First-principles data

compound & symmetry & method & absorption of a small sphere in water (400 to 700 nm) [μm²/μm³] & absorption of a small sphere in water (700 to 1350 nm) [μm²/μm³] \\
\hline
Sr2Pd3PtSi4 & P-4m2 & r²SCAN & 37 & 4.2 \\